Simulation summary

The Zn-Zn pair (Zn_Ga–Zn_Ga) in wurtzite gallium nitride (charge 0, spin 1, about Cs symmetry, nucleus: Ga with 4 N at 1.92 to 1.95 Å, 3.7 Å from the atom with the most spin, mean of 2 alike) was studied in r2SCAN on HSE06 geometries (remark: probably depends on the cell's size; the isotropic part lacks core polarization; in a test radical the isotropic part was over 25% off the all-electron value), where its isotropic hyperfine parameter a(⁶⁹Ga) equals -24.0 MHz and its anisotropic part (A∥ − a_iso)/2 of the ⁶⁹Ga hyperfine interaction equals 0.50 MHz.
The vacancy-In pair (V_Ga–In_Ga) in beta-gallium(III) oxide (charge -1, spin 1, on the Ga site with 4 O at a mean 1.84 Å and the Ga site with 6 O at a mean 2.00 Å, about Cs symmetry, nucleus: Ga with 6 O at 1.91 to 2.09 Å, 1.98 Å from the atom with the most spin, mean of 2 alike) was studied in HSE (remark: the isotropic part lacks core polarization), where its isotropic hyperfine parameter a(⁶⁹Ga) equals -42.4 MHz and its anisotropic part (A∥ − a_iso)/2 of the ⁶⁹Ga hyperfine interaction equals -0.22 MHz.
Within r2SCAN on HSE06 geometries, Ti on Ga's site in zinc-blende GaAs (F-43m) (charge 0, spin 1/2, about D2d symmetry, nucleus: Ga with 4 As at 2.45 to 2.46 Å, 4.01 Å from the atom with the most spin, mean of 4 alike) (remark: the isotropic part lacks core polarization; in a test radical the isotropic part was over 25% off the all-electron value) is found to have an isotropic hyperfine parameter a(⁶⁹Ga) of 1.52 MHz and an anisotropic part (A∥ − a_iso)/2 of the ⁶⁹Ga hyperfine interaction of -0.82 MHz.
Within r2SCAN on HSE06 geometries, the vacancy-Mg pair (V_P–Mg_Ga) in 3C-gallium phosphide (charge +1, spin 1/2, about C3v symmetry, nucleus: Ga with 4 P at 2.36 to 2.39 Å, 3.67 Å from the atom with the most spin, mean of 3 alike) (remark: this charge is never the stable one; the isotropic part lacks core polarization; in a test radical the isotropic part was over 25% off the all-electron value) is found to have an isotropic hyperfine parameter a(⁶⁹Ga) of 11.8 MHz and an anisotropic part (A∥ − a_iso)/2 of the ⁶⁹Ga hyperfine interaction of 1.75 MHz.